First-principles data

* monoclinic HfO2 in P21/c, W on Hf's site next to interstitial H, charge -1, C1 symmetry, local vibrational mode: the 2nd highest of 2, a bend or wag of H across its bond to W: DFT-r2SCAN KE(defect H)/KE(mode) 0.96
* β-silicon nitride, $\mathrm{N_{i}}$ defect, charge 0, C1 but nearly Cs symmetry, local vibrational mode: the highest of 2, mainly a stretch of N-N: DFT-r2SCAN KE(defect N)/KE(mode) 0.51, mode kinetic energy fraction on N at 1.32 Å from the defect's N 0.46, tilt of the defect N atom's oscillation direction away from the c-axis 89 degrees
* silicon (Si), $\mathrm{N_{i}}$ defect, charge 0, Cs symmetry, local vibrational mode: the 3rd highest of 4, mostly of atoms other than the defect's N: DFT-r2SCAN kinetic energy fraction of the mode localized on a Si neighbor at 1.73 Å from the defect N 0.47, fractional contribution of a nearby silicon atom to the kinetic energy of the mode (greater of 2 such contributions) 0.23, mode kinetic energy fraction on the smaller contributor of 2 nearby Si atoms 0.22
* low quartz (silicon dioxide), $\mathrm{Cu_{i}}$–$\mathrm{C_{Si}}$ center, charge +1, C2 symmetry, local vibrational mode: the highest of 4: DFT-r2SCAN (remark: the structure may be metastable in r2SCAN; may lie within the host's longitudinal optical band) KE(defect C)/KE(mode) 0.29, fraction of the mode's kinetic energy on an O atom 1.36 Å from the defect's C (larger fraction of 2 such atoms) 0.07, KE(O)/KE(mode) for O at 1.36 Å from defect C (lower ratio of 2 such atoms) 0.07, fractional contribution of a nearby oxygen atom to the kinetic energy of the mode (greater of 2 such contributions) 0.07, mode kinetic energy fraction on the smaller contributor of 2 nearby O atoms 0.07, tilt of the defect C atom's oscillation direction away from the c-axis 31 degrees
* germanium (Ge), $\mathrm{H_{i}}$–$\mathrm{F_{i}}$ center, at the measured lattice, charge 0, C3v symmetry, local vibrational mode: the highest of 3, mainly a stretch of Ge-H: DFT-r2SCAN (remark: the structure may be metastable in r2SCAN) KE(defect H)/KE(mode) 0.99, angle between ⟨111⟩ and the displacement of the defect H atom 0 degrees
* 4H-silicon carbide, $\mathrm{O_{i}}$–$\mathrm{O_{i}}$ center, 4H polytype, charge 0, Cs symmetry, local vibrational mode: the highest of 4: DFT-r2SCAN kinetic energy fraction of the mode localized on a C neighbor at 1.39 Å from the defect O 0.53, mode kinetic energy fraction on the defect O with the shorter nearest-neighbor O–C distance 0.24, fraction of the mode's kinetic energy on the defect O atom that is farther from its nearest C 0.20, vibration angle from the c-axis for the defect O atom that is closer to its nearest C neighbor 22 degrees
* alpha-Al2O3 in R-3c, C on Al's site, charge +3, C1 but nearly C3 symmetry, local vibrational mode: the 3rd highest of 3, mostly of atoms other than the defect's C: DFT-r2SCAN proportion of the vibrational mode's kinetic energy carried by an O neighbour 1.30 Å away from the C of the defect (greatest share of 3 such neighbours) 0.34, mode kinetic energy fraction on O at 1.30 Å from the defect C atom (2nd highest value among 3 such neighbors) 0.33, kinetic energy distribution (KED) fraction for the 3rd most contributing of 3 O atoms located 1.30 Å from the defect C 0.33
* aluminum nitride (AlN), $\mathrm{H_{i}}$–$\mathrm{C_{N}}$ center, charge 0, Cs symmetry, local vibrational mode: the only one, mainly a stretch of C-H: DFT-r2SCAN KE(defect H)/KE(mode) 0.92, KE(defect C)/KE(mode) 0.08, tilt of the defect H atom's oscillation direction away from the c-axis 70 degrees
* monoclinic gallium(III) oxide, $\mathrm{H_{i}}$–$\mathrm{Al_{Ga}}$ center, charge +1, at a 6-fold site of Ga, Cs symmetry, local vibrational mode: the 2nd highest of 2, a bend or wag of H across its bond to O: DFT-r2SCAN KE(defect H)/KE(mode) 0.93, fraction of the mode's kinetic energy on one O atom 0.97 Å from the defect H atom 0.05
* baddeleyite (zirconium dioxide), $\mathrm{Mg_{Zr}}$–$\mathrm{C_{O}}$ center, charge +2, at a 3-fold site of O, C1 symmetry, local vibrational mode: the 2nd highest of 3, mainly a stretch of O-C: DFT-r2SCAN KE(defect C)/KE(mode) 0.60, fraction of the mode's kinetic energy on one O atom 1.34 Å from the defect C atom 0.34, fraction of the mode's kinetic energy on one O atom 1.30 Å from the defect C atom 0.04
* wurtzite GaN in P63mc, Mg on Ga's site next to Sc on Ga's site, charge -1, Cs symmetry, local vibrational mode: the 2nd highest of 3, in a phonon gap: DFT-r2SCAN KE(defect Mg)/KE(mode) 0.41, mode kinetic energy fraction on the top contributor of 3 nearby Ga atoms 0.09, fraction of the mode's kinetic energy on a nearby Ga atom (2nd largest contribution among 3 such atoms) 0.08, mode kinetic energy fraction on the 3rd-largest contributor of 3 nearby Ga atoms 0.04, fraction of the mode's kinetic energy on an N atom 2.03 Å from the defect's Mg (larger fraction of 2 such atoms) 0.03, KE(N)/KE(mode) for N at 2.03 Å from defect Mg (lower ratio of 2 such atoms) 0.03
* gallium(III) arsenide (GaAs), $\mathrm{H_{i}}$–$\mathrm{Si_{As}}$ center, charge 0, nearly C3v symmetry, local vibrational mode: the 6th highest of 6, shared by the defect's H and Si: DFT-r2SCAN KE(defect H)/KE(mode) 0.40, kinetic energy fraction of the mode localized on a Ga neighbor at 1.70 Å from the defect H 0.14, KE(defect Si)/KE(mode) 0.13, mode kinetic energy fraction on the top contributor of 3 nearby As atoms 0.10, squared amplitude of the normalized mass-weighted eigenvector on a Ga atom 2.37 Å from the defect Si, largest of 3 such values 0.04, fraction of the mode's kinetic energy on a Ga atom 2.37 Å from the defect's Si atom (2nd largest fraction among 3 such atoms) 0.03
* zinc-blende SiGe, $\mathrm{O_{i}}$–$\mathrm{F_{i}}$ center, an ordered alloy, charge -1, Cs symmetry, local vibrational mode: the 3rd highest of 7 found about its light atoms, mainly a stretch of Si-F: DFT-r2SCAN (remark: the defect has a further local mode, which wasn't calculated) KE(defect F)/KE(mode) 0.49, kinetic energy fraction of the mode localized on a Si neighbor at 1.63 Å from the defect O 0.29, KE(defect O)/KE(mode) 0.04, angle between ⟨111⟩ and the displacement of the defect F atom 3 degrees